DFT results

[r²SCAN+rVV10] In₂AlSe₄ [#121]: states at the Fermi level = 0.34 per eV per atom
[r²SCAN] ScNiSi₂ [#63]: states at the Fermi level = 0.36 per eV per atom
[r²SCAN] BaSr₂In₉ [#166]: states at the Fermi level = 0.50 per eV per atom
[r²SCAN] GdMn₂Ge₂ [#139]: states at the Fermi level = 0.51 per eV per atom
[r²SCAN] Mg2PdBi [Pmma]: states at the Fermi level = 0.38 per eV per atom
[r²SCAN] HfNb₈B₁₂ [#71]: states at the Fermi level = 0.24 per eV per atom
[r²SCAN] SrCa₂Pd₇B₂ [#166]: states at the Fermi level = 0.22 per eV per atom
[r²SCAN] Zr₂FeZn [#123]: states at the Fermi level = 0.72 per eV per atom
[r²SCAN] Ca₃Ni₈Cu [#160]: states at the Fermi level = 0.67 per eV per atom
[r²SCAN] Sc₂Ti₃Si₄ [#14]: states at the Fermi level = 0.70 per eV per atom
[r²SCAN] Pt₂MnAl [#123]: states at the Fermi level = 0.20 per eV per atom
[r²SCAN] CoNi2Pt6 [P-1]: states at the Fermi level = 0.92 per eV per atom
[r²SCAN] NbNiAs [#62]: states at the Fermi level = 0.15 per eV per atom
[r²SCAN] VCrB₄ [#71]: states at the Fermi level = 0.40 per eV per atom
[r²SCAN] Y₂Mg₃Ru₂ [#12]: states at the Fermi level = 0.63 per eV per atom
[r²SCAN] BaLaCo4As4 [P4/mmm]: states at the Fermi level = 0.55 per eV per atom
[r²SCAN] ZrWMo14 [Cmmm]: states at the Fermi level = 0.49 per eV per atom
[r²SCAN] Ba₃Cu₂Zn [#123]: states at the Fermi level = 0.95 per eV per atom
[r²SCAN] LaMg₄Cu [#189]: states at the Fermi level = 0.64 per eV per atom
[r²SCAN] BaAgAl₆ [#123]: states at the Fermi level = 0.29 per eV per atom
[r²SCAN] CaGa [#63]: states at the Fermi level = 0.44 per eV per atom
[r²SCAN] TiCr3Ni12 [P4/mmm]: states at the Fermi level = 0.83 per eV per atom
[r²SCAN] SrFe₂Rh₃ [#191]: states at the Fermi level = 0.61 per eV per atom
[r²SCAN] Mn₂Ni₃As [#166]: states at the Fermi level = 0.33 per eV per atom
[r²SCAN+U+rVV10] AgNiBr₄ [#10]: states at the Fermi level = 0.45 per eV per atom
[r²SCAN] Ni₂PdSi₄ [#166]: states at the Fermi level = 0.24 per eV per atom
[r²SCAN+rVV10] Sn₂SbTe [#166]: states at the Fermi level = 0.56 per eV per atom
[r²SCAN] ordered ScSe₀.₂₅S₀.₇₅ [#194]: states at the Fermi level = 0.42 per eV per atom
[r²SCAN] TaFe2Pd9 [P4/mmm]: states at the Fermi level = 0.26 per eV per atom
[r²SCAN] SrZrTiIr₂ [#119]: states at the Fermi level = 0.81 per eV per atom
[r²SCAN] Mg₂Ag₂Al [#15]: states at the Fermi level = 0.26 per eV per atom
[r²SCAN] Nb3WMo8 [Immm]: states at the Fermi level = 0.50 per eV per atom